Simulation summary

## trigonal C3Hf2Ti in P-3m1, Ti-site Mn, 1 out of 4
LDA results
density of electronic states g(E) within roughly 0.4 eV on either side of the Fermi level: 0.197 states/eV per atom
spin polarisation of the electronic states near the Fermi level: -2.83 %
total spin moment per cell: 2.559 μB
highest spin magnetic moment among all atomic sites: 2.274 μB